1. bare Ru(0001) slab, reaction Hf(OtBu)4 → C16H35HfO4* + H* (by C-H scission; Hf(OtBu)4 = tetrakis(tert-butoxo)hafnium) at a full inhibitor layer of butanethiol (bound by BuSH → C4H9S* + ½ H2; 5.7 per nm²), less one molecule per cell,, 1.57 nm² slab cell, gas phase at 10 Pa: transition-state theory on r²SCAN+rVV10 (remark: not checked against measurements; assumes that the H is carried off; with estimated vibrations) log10 of the net rate per site in s⁻¹ at 150 °C, ignoring competing reactions -18.0, log10 of the net rate per site in s⁻¹ at 250 °C, ignoring competing reactions -15.7, log10 of the net rate per site in s⁻¹ at 350 °C, ignoring competing reactions -14.0
2. amorphous SiO$_{2}$ with 4.1 OH/nm², reaction [C2H3O2]* + WCl5 → Cl* + [C2H3O2]WCl4 at a full inhibitor layer of acetic acid (bound by AcOH + OH* → C2H3O2* + H2O; 3.4 per nm²), 1.45 nm² slab cell, gas phase at 10 Pa: transition-state theory on optB88-vdW//r²SCAN+rVV10 (remark: not checked against measurements; an unconfirmed saddle; one patch of a glass that a learned potential made; the slab has a lower form; with estimated vibrations) log10 of the net rate per site in s⁻¹ at 250 °C, ignoring competing reactions -4.3, log10 of the net rate per site in s⁻¹ at 400 °C, ignoring competing reactions -3.4, log10 of the net rate per site in s⁻¹ at 550 °C, ignoring competing reactions -2.8